DFT results

Within r2SCAN+rVV10, initially clean Al(100) after adsorption of 6.3 I atoms per nm² (simulation cell with a 1.27 nm² cross-section parallel to the surface) (remark: a rebuilt layer, which a real surface needn't reach; this method missed its lab check on level shifts) is found to have a vacuum level relative to the Fermi level of 5.23 eV and a Φ(modified) − Φ(unmodified) of 0.81 eV.
The point defect Hg_Ti in antiferrodistortive TiSrO3 (charge -1, spin 1/2, about C1 symmetry, nucleus: Ti with 6 O at 1.86 to 2.03 Å, 3.95 Å from the atom with the most spin) was studied in hybrid DFT (HSE06) (remark: this charge is never the stable one; some of the distortion may be the host's own), where its isotropic part of the ⁴⁷Ti hyperfine tensor equals -8.42 MHz, its A_dip(⁴⁷Ti) (A∥ = A_iso + 2A_dip) equals -1.63 MHz, its ⁴⁷Ti QCC equals -16.9 MHz, its electric field gradient asymmetry parameter equals 0.08, its integrated spin magnetization in the atom's Voronoi volume equals 0.013 electrons and its atomic s spin population ρs (PAW sphere) equals 0.002 electrons.
Within DFT (r2SCAN), Bi solute at the Σ17 (530)[001] symmetrical tilt GB in bcc Mo (ground-state solute position, one solute per 0.87 nm² of boundary) is found to have a distance between the bismuth solute and its closest molybdenum neighbor of 2.79 angstrom, a net atomic charge of the Bi solute (Bader) of -0.31 e and a bismuth solute atomic volume from Voronoi analysis of 19.1 Å³.
An ordered monolayer of the phosphonic acid C6H6F9O3P (R-PO(OH)2 → RPO3H* + H*, R = 1H,1H,2H,2H-perfluorohexyl, H* on a surface anion) on bare (10-10) surface of AlN (packing density 3.24 molecules/nm², 1 per supercell) was studied in rev-vdW-DF2 (remark: not checked against measurements; protons moved, so the layer isn't quite the equation's product), where its per-molecule reaction energy ΔEr (from the uncoated surface and gaseous reactant, ΔEr < 0 favorable) equals -6.99 eV and its areal reaction energy ΔE/A (uncoated surface and gas as reference, ΔE < 0 favorable) equals -22.6 eV/nm².
Within r2SCAN on HSE06 geometries, Mg_Al-Y_Al in α-Al2O3 (charge +1, spin 1, about C1 symmetry, nucleus: O with 2 Al at 1.91 to 1.93 Å, 1 Mg at 2.00 Å, 1 Y at 2.12 Å and 1 O at 2.16 Å, 2.62 Å from the atom with the most spin) is found to have an electric quadrupole interaction constant eQV_zz/h of O-17 of -4.70 MHz and an integrated spin magnetization in the atom's Voronoi volume of 0.318 electrons.
Within rev-vdW-DF2, the band of the antisymmetric N-H stretch of NH2 bonded to Si (the higher in wavenumber of 2 such; one mode per cell) at the reacting site before the step N-H* + Hf(NMe2)4 → N-Hf(NMe2)3* + HNMe2 on NH2/NH-terminated amorphous Si3N4 (4.3 NH2/nm², 4.3 NH/nm²) (cell covering 1.2 square nanometres) (remark: not checked against measurements; one small patch, and a learned potential made the glass) is found to have an infrared band strength per cell for out-of-plane polarisation of 2.9 km/mol.
Ru(OH)* → RuO* + H* on Al/Ru-terminated RuAl(110) was studied in r2SCAN+rVV10//rev-vdW-DF2 (remark: this method puts whole depositions too far uphill; the slab's lower magnetic state isn't used), where its reaction energy with each species adsorbed separately equals -0.05 eV.
Mg_In-N_O in bixbyite In2O3 (energetically preferred configuration in each charge state) was studied in hybrid DFT (HSE06) (remark: the supercell may bias an open shell's anisotropy; not checked against measurements), where its lowest principal elastic dipole moment at charge +2 and EF = Ev (positive sign: defect expands the lattice) equals 1.7 eV, its elastic dipole tensor, middle principal component, q = +2, EF at VBM, positive if the defect expands the lattice equals 5.2 eV and its largest principal elastic dipole component, q = +2, Fermi level referenced to and set at the VBM (positive sign for lattice dilation) equals 8.1 eV.
Within PBE0-D3(BJ)/SMD//B3LYP-D4, the oxidation of the Si-Si linkage in Si(SiH3)(OH)2-SiH3 (a molecular model of silicon) in aqueous media with H2O2 as the oxidant (2 extra explicit H2O, [etchant] = 1 M, multistep oxidation pathway) (remark: this method missed its lab check) is found to have a Gibbs free energy barrier at 25 °C (largest rise from the reactants or any preceding minimum) of 77.8 kJ/mol and a log10 of the pseudo-first-order Eyring rate constant per bond in s⁻¹ at 25 °C and 1 mol/L etchant of -0.8.
The point defect Au_Ga in hexagonal GaN (charge 0, spin 1, about Cs symmetry, nucleus: Ga with 4 N at 1.94 to 1.95 Å, 3.24 Å from the atom with the most spin, mean of 2 alike) was studied in DD-PBE0 on HSE06 geometries (remark: the ground state is unsure), where its ⁶⁹Ga quadrupolar coupling constant CQ equals 6.83 MHz and its integrated spin magnetization in the atom's Voronoi volume equals 0.000 electrons.
A Ga atom (bonded to 5 O at 1.88 to 1.99 Å) in amorphous In-Ga-Zn oxide (In:Ga:Zn = 4:1:1) (defect-free, quenched sample 5) was studied in r2SCAN with semicore states (remark: such values missed their lab check; a learned potential made the glass), where its ⁷¹Ga quadrupolar coupling constant C_Q equals 23.0 MHz.
The recoil ejection of F from the surface of rearranged form of fluorinated β-Ga2O3(010), with terminal F and bridging F (kick along the outward normal to the F atom, which has 2 F-Ga bonds to the surface and lies 0.31 Å below the highest atom, 1.37 nm² cell at 0 K) was studied in DFT (r2SCAN), where its mean F–Ga anchoring bond length, pre-kick equals 1.90 angstrom, its net atomic charge from Bader analysis of the F atom about to be kicked equals -0.73 e and its mean Bader charge on the bonded Ga neighbors before the kick equals 2.05 e.
Within ωB97M-V/SMD//B3LYP-D4, the OH⁻-mediated scission of the Si-O bond in Si(OH)3-OH, in water (explicit solvation by 4 further H2O, 1 mol dm⁻³ etchant, by an associative mechanism) (remark: this method missed its lab check) is found to have a G_rel of the reactant complex (RC) at 25 °C, with the infinitely separated reactants set to zero of -10.8 kJ/mol, a Gibbs free energy of the first transition state (Si-O bond formation) relative to the separated reactants at 25 °C of 38.6 kJ/mol, a free energy of the adduct intermediate relative to the isolated reactants at 25 °C of 9.0 kJ/mol, a ΔG of TS2 vs. separated reactants (Si–O cleavage, 25 °C) of 36.5 kJ/mol and a G_rel of the product complex (25 °C, reference: infinitely separated reactants) of -11.6 kJ/mol.
Within r2SCAN molecular dynamics, a primary knock-on gallium atom in ordered In0.5Ga0.5As (CuAu-type ordered zinc blende, 4-fold As coordination, 144-atom cell, T = 0 K, PKA direction [0.79 -1 -0.08] at 30° to the closest bond, passing 0.6 Å from the Ga atom 4.1 Å ahead, one MD run, PKA energy 13.1 eV) is found to have a recoil atom displacement after 6.77 fs of 0.40 angstrom, a recoil atom displacement after 8.7 fs of 0.52 angstrom, a recoil atom displacement after 12.72 fs of 0.74 angstrom, a recoil atom displacement after 17.13 fs of 0.95 angstrom, a recoil atom displacement after 27.78 fs of 1.36 angstrom and a recoil atom displacement after 39.45 fs of 1.73 angstrom.
Within BEEF-vdW on rev-vdW-DF2 geometries, an ordered monolayer of the phosphonic acid C8H19O3P (R-PO(OH)2 → RPO3* + H2, R = octyl) on pristine Ag(111) (packing density 3.47 molecules/nm², 1 per supercell) (remark: this kind of calculation missed its lab check; such changes were mostly too negative) is found to have a work function change upon coating of 0.45 eV.
A C atom (bonded to 2 H, C and Ga, and to Ta of the surface) of intact adsorbed GaEt3 on clean, distorted cubic TaN(100) surface (adsorbate coverage of 0.65 per nm²) was studied in RPBE ΔSCF on r2SCAN+rVV10 geometries (remark: its lab check passed, but had no case like this; the thin slab distorts; the surface is metastable, as it has a lower form; the slab is probably too thin, so it may be 0.4 eV off), where its binding energy of the C 1s photoemission line (zero at the Fermi level, calibrated using one measured line) equals 284.58 eV.
the gas-phase ion-pair formation e⁻ + InMe(NMe2)2 → InMe(NMe2)⁻ + NMe2⁺ (rearranged) + e⁻ was studied in ωB97M-V//ωB97X-D3(BJ) (remark: not checked against measurements), where its thermochemical threshold Eth(0 K) equals 6.63 eV.
Within PBEsol on HSE06 geometries, the point defect Na_Ga in zinc-blende GaAs (F-43m) (charge -1, spin 1/2, about C3v symmetry, nucleus: Ga with 4 As at 2.41 to 2.47 Å, 6.71 Å from the atom with the most spin, mean of 3 alike) is found to have an integrated spin magnetization in the atom's Voronoi volume of 0.005 electrons.
An O atom (bonded to 1 Ga and 2 Zn; to 1 In, 1 Ga and 1 Zn without the defect; 3.05 Å from the defect) at an O vacancy (charge +2; the missing O was bonded to 1 In, 1 Ga and 1 Zn; nearest metals Ga at 1.9 Å, Zn at 2.1 Å, In at 3.0 Å, In at 3.1 Å and In at 3.4 Å) in a-InGaZnO (In:Ga:Zn = 1:2:1) was studied in DFT (r2SCAN) (remark: not checked against measurements; a learned potential made the glass; the structure isn't a minimum in HSE06; includes a lasting rearrangement of the glass; without the cell's charged background, about 0.2 eV higher per unit of positive charge; with the core hole its sign may differ), where its ΔEB(O 1s, initial state) with respect to the pristine-film O average equals -0.27 eV and its O 1s binding energy shift in the initial-state approximation, relative to the same atom without the defect equals 0.05 eV.
The point defect Pd_i in ordered In0.25Al0.75P (P-43m) (chemically ordered alloy) was studied in hybrid DFT (HSE06) (remark: a lower state may be missing; this method missed its lab check on levels), where its zero-phonon line for electron capture in charge state +1 equals 2.25 eV, its relaxation energy for electron capture in charge state +1 equals 0.26 eV, its mean energy of the phonons coupled to electron capture by a center of charge +1 equals 33 meV, its lower bound on the Huang–Rhys factor S for electron capture in charge state +1 equals 7.9, its configuration-coordinate crossing-point barrier for electron capture by the +1 charge state equals 3.82 eV and its luminescence peak if a centre of charge +1 captures an electron radiatively equals 1.99 eV.
diffusion of subsurface O toward the Pt(111) surface (10.6 O/nm² adlayer (5 per cell), initial state: weakest-bound atom at its most stable site up to 2.15 Å deep, final state: at its most stable surface site, others adsorbed throughout) was studied in BEEF-vdW + harmonic transition-state theory on rescaled rev-vdW-DF2 geometries and vibrations (remark: not checked against measurements; the layer reconstructs the surface, and other reconstructions may be lower), where its log₁₀ rate constant (s⁻¹) at 200 °C equals 4.0, its log₁₀ rate constant (s⁻¹) at 300 °C equals 5.6 and its log₁₀ rate constant (s⁻¹) at 400 °C equals 6.8.
the cleavage by aqueous HF of the Ge–N bond in a GeF3-NHGe(OH)3 cluster modeling the oxidized surface of germanium nitride (explicit solvation by 3 further H2O, 1 mol dm⁻³ etchant, by an associative mechanism) was studied in LC-ωPBE-D3(BJ)/SMD//B3LYP-D4 (remark: this method missed its lab check), where its G_rel of the reactant complex (RC) at 25 °C, with the infinitely separated reactants set to zero equals 23.5 kJ/mol, its activation free energy ΔG‡ from the isolated reactants to TS1 at 25 °C (H transfer with formation of the Ge-O bond) equals 29.3 kJ/mol, its relative free energy ΔG of the adduct IM1 at 25 °C (separated reactants taken as zero) equals 0.8 kJ/mol, its Gibbs energy ΔG of the 2nd intermediate (addition complex) relative to the infinitely separated reactants at 25 °C equals 13.7 kJ/mol, its G(INT3, adduct) − G(separated reactants) at 25 °C equals -16.4 kJ/mol and its Gibbs energy of the fourth transition state relative to the separated reactants, Ge-F forms and H transfer, 25 °C equals -4.9 kJ/mol.
a single In adatom at a densely packed step edge of Ta(110) was studied in transition-state theory on RPBE with PBEsol's prefactor (remark: the same calculation in r2SCAN+rVV10 missed its lab check on barriers; the prefactor is assumed, and may be tenfold off), where its exchange rate per path for step descent at 25 °C equals 0.049 s⁻¹, its exchange rate per path for step descent at 100 °C equals 25 s⁻¹, its exchange rate per path for step descent at 250 °C equals 29000 s⁻¹ and its exchange rate per path for step descent at 400 °C equals 1.5e+06 s⁻¹.
Within DFT (r2SCAN), a Ga atom (bonded to 4 O; 2.89 Å from the defect) at an O vacancy holding one H (charge -1; as H on metal; the missing O was bonded to 1 In, 1 Ga and 1 Zn; nearest metals Ga at 1.6 Å, In at 1.9 Å, Zn at 1.9 Å, Ga at 3.2 Å and In at 3.5 Å) in a-InGaZnO4 cooled at a rate of 3 × 10¹² K/s (remark: such values missed their lab check; a learned potential made the glass; metals trap two of the electrons, and in HSE06 such forms are almost never as stable as charge +1; includes a lasting rearrangement of the glass) is found to have a ⁷¹Ga quadrupolar coupling constant C_Q of 11.1 MHz and a quadrupolar asymmetry parameter ηQ of 0.20.
Within transition-state theory on r2SCAN+rVV10, the reaction Cl* + H* → HCl(g) (recombinative desorption) at two bonded surface atoms (In-Cl and Sb-H) on otherwise adsorbate-free InSb(110) surface (cell cross-section 1.80 nm² parallel to the surface) (remark: this method missed its lab check on barriers) is found to have a log₁₀ of the first-order rate constant for barrier crossing at 300 °C, in s⁻¹ of 3.8, a log₁₀ of the first-order rate constant for barrier crossing at 400 °C, in s⁻¹ of 5.1 and a log₁₀ of the first-order rate constant for barrier crossing at 500 °C, in s⁻¹ of 6.1.
Within r2SCAN+rVV10, a loss peak (mostly the N-H stretch of NH bonded to three Ti) in the infrared difference spectrum (after less before, reacting groups only, field normal to the surface, 20 cm-1 line width) of the step N-H* + MoO2Cl2 → N-MoO2Cl* + HCl on TiN(111) terminated with a complete NH layer continuing the N sublattice (cell covering 0.9 square nanometres) (remark: not checked against measurements; an idealized termination; the product may have lower forms) is found to have a decrease in IR intensity per cell (single-line equivalent, matched by peak height) of 1.6 km/mol.
An O atom (neighbours Ga at 1.84 Å (which has 4 O), In at 2.13 Å (5 O), In at 2.18 Å (6 O); 2.51 Å from the defect) at an O vacancy (charge 0; the missing O was bonded to 1 In and 2 Ga; nearest metals Ga at 1.5 Å, Ga at 1.7 Å, In at 2.2 Å, Ga at 3.5 Å and Ga at 3.6 Å) in amorphous indium gallium oxide with an atomic In:Ga ratio of 1:5 (smeared by 1 eV, energy axis anchored to the peak position measured for ZnO) was studied in r2SCAN with half a core hole (remark: not checked against measurements; a learned potential made the glass), where its O K-edge absorption intensity at the top of peak 1 of 3 (as a cross section) equals 1.15 Mb, its O K-edge XAS intensity at the top of peak 2 of 3 (as a cross section) equals 0.97 Mb and its O K-edge XANES peak cross-section (peak 3 of 3) equals 0.87 Mb.
Within ωB97X-D3(BJ), the Sn(N(CH3)2)4·N2H4 reactant complex preceding gas-phase protolysis to Sn(N(CH3)2)3(NH2NH) + HN(CH3)2 (singlet state) is found to have an entropy relative to the separated reactants at 298 K and 1 bar of -165.7 J/(mol K) and a sum of Hirshfeld atomic charges Σq over the fragment from reactant 1 of -0.09 e.
In on As's site near the interface of HfO2 on In-terminated InAs(001) (8.2 Å into the InAs from interface 1, the upper cation-terminated (001) face of InAs against HfO2, at a site bonded to 4 In, Fermi level at the VBM of InAs, against tetragonal In and grey As) was studied in DFT (r2SCAN) (remark: one site in one model; includes a wider rearrangement of the stack; its depth differs with its charge; not checked against measurements), where its formation energy of the defect with charge q = +4 equals 3.25 eV.
the product complex of the gas-phase abstraction Ru(PhEt)(chd) + F → Ru(cyclo[CH2CHCHCHCHCH])(PhEt) + HF (doublet; PhEt: ethylbenzene, chd: 1,3-cyclohexadiene) was studied in r2SCAN-D4//ωB97X-D3(BJ) (remark: not checked against measurements), where its ΔH_298 with respect to the isolated reactants equals -244.1 kJ/mol.
Within r2SCAN with semicore states, an O atom (bonded to 2 Ga and 1 Zn at 1.78 to 2.01 Å) in amorphous Ga-Zn oxide (Ga:Zn = 5:1) (defect-free, quenched sample 4) (remark: such values missed their lab check; a learned potential made the glass) is found to have a ¹⁷O quadrupole coupling C_Q (eQV_zz/h) of 4.40 MHz.
The point defect Hg_Si in α-quartz SiO2 (charge +1, spin 3/2, about C1 symmetry, nucleus: Si with 4 O at 1.59 to 1.69 Å, 3.96 Å from the atom with the most spin) was studied in hybrid DFT (HSE06) (remark: a lower, rearranged state exists; the ground state is unsure; the isotropic part lacks core polarization), where its smallest-magnitude principal value of the ²⁹Si hyperfine tensor equals 8.96 MHz, its intermediate-magnitude principal value of the ²⁹Si hyperfine tensor equals 9.58 MHz and its silicon-29 hyperfine interaction along the principal axis of strongest coupling equals 10.1 MHz.